DFT results

Within r2SCAN+rVV10, Rb₄Cd₇In₃Sb₁₃ in R3m (temperature: 300) is found to have a lattice thermal conductivity along c at 300 K by the Boltzmann equation in r2SCAN of 0.86 W/(m K).
Within r2SCAN, SnMoO4 in Cmmm is found to have a volume of 11.8 Å³ per atom.